Computed values

As (P-3m1)
functional: OFR2
average DOS within approximately ±0.2 eV of the Fermi level: 0.124 states/eV per atom